Simulation summary

## Cs2AgGaCl6 (P-3m1), +0.8% uniaxial deformation along [0001]
PBE results
energy relative to the unstrained cell: 0.082 meV/atom
uniaxial stress, positive in tension: 0.233 GPa

## ordered Zr0.25Ti0.75O2 (P2/m), -3% biaxial strain parallel to (010), zero out-of-plane strain
SevenNet-l3i5+D3(BJ) (machine-learned potential) results
energy relative to the unstrained cell: 30.05 meV/atom
mean in-plane stress, positive in tension: -14.18 GPa

## Hf3ZrS5Se3 (Pm), +1.5% uniaxial strain along [100]
PET-OMAD-S+D3(BJ) (machine-learned potential) results
energy relative to the unstrained cell: 1.669 meV/atom
uniaxial stress, positive in tension: 1.712 GPa

## ordered CdS0.4Se0.4Te0.2 (I-4m2), +0.75% biaxial strain parallel to (100)
PBEsol results
energy relative to the unstrained cell: 0.616 meV/atom
mean in-plane stress, positive in tension: 0.597 GPa

## Mg2ZnCl6 (C2/m), +2% biaxial strain in the (001) plane, other dimensions held
PBE+D3(BJ) results
energy relative to the unstrained cell: 4.343 meV/atom
mean in-plane stress, positive in tension: 1.744 GPa

## Cs2InSbBr6 (Fm-3m), -3% biaxial strain parallel to (111)
PBE results
energy relative to the unstrained cell: 3.147 meV/atom
mean in-plane stress, positive in tension: -0.396 GPa

## Li3CuO3 (P42/mnm), -3% biaxial strain in the (001) plane
PET-OMat-S+D3(BJ) (machine-learned potential) results
energy relative to the unstrained cell: 5.336 meV/atom
mean in-plane stress, positive in tension: -3.003 GPa

## alpha-Si3N4, -1% biaxial strain parallel to (0001)
GFN1-xTB (tight binding) results
energy relative to the unstrained cell: 2.509 meV/atom
mean in-plane stress, positive in tension: -3.539 GPa

## PbBr2, sheet, +2.4% biaxial strain in its plane
PBEsol results
energy relative to the unstrained cell: 3.435 meV/atom
mean in-plane stress, positive in tension: 0.440 N/m

## WTi4C5 (R-3m), +3.6% uniaxial deformation along [0001]
PET-OMat-S (machine-learned potential) results
energy relative to the unstrained cell: 16.13 meV/atom
uniaxial stress, positive in tension: 14.19 GPa

## Cd6SSe5 (P3m1), [0001]–[11-20] shear strain: +1.12%
PBE+D4 results
energy relative to the unstrained cell: 0.130 meV/atom
shear stress: 0.129 GPa

## Ag5Pb2O6 (P-31m), -1.5% biaxial strain parallel to (11-20)
PET-OMat-S (machine-learned potential) results
energy relative to the unstrained cell: 2.893 meV/atom
mean in-plane stress, positive in tension: -1.945 GPa